At the TASK on r²SCAN geometries level, α-Ga$_2$O$_3$ (R-3c) with Sb/(Sb+Ga) = 3.12% (1.3×10²¹ cm⁻³) (periodic array of neutral dopants, at the undoped r2SCAN lattice, no spin-orbit coupling) (remark: not checked against measurements) shows a host-core-aligned shift of the valence band maximum (VBM) with doping of -0.011 eV, a spectral weight retained by the valence band edge of 95 % and a proportion of the VBM wavefunction residing on Sb of 0.6 %.